First-principles data

C at the Si site near the SiO2/polar 4H-SiC interfaces, model no. 3, Si-face 4H-SiC (0001) with SiO2, interface 1, site 0.8 Å inside the 4H-SiC bonded to 3 C atoms and 1 O atoms
functional: HISS
remark: one site in one model; its rebonding leaves an atom further out short of a bond; the same calculation in HSE06 missed its lab check
effective U for charge state +1: -0.26 eV